First-principles data

crystal & system & method & remark & min. d(C–W), adsorbate C to surface W [angstrom] & min. d(H–W), adsorbate H to surface W [angstrom] & min. d(Al–O), adsorbate Al to surface O [angstrom] & largest Al-C bond length change upon adsorption [angstrom] & largest C-H bond length change upon adsorption [angstrom] \\
\hline
AlEt3 adsorbed on W(110), with half a layer of O in threefold hollows (2×1) & associative (non-dissociative) adsorption at 0.88 nm⁻² & r2SCAN+rVV10 & at best metastable, as a reacted form is lower in r2SCAN+rVV10 & 2.46 & 1.97 & 1.89 & 0.160 & 0.055 \\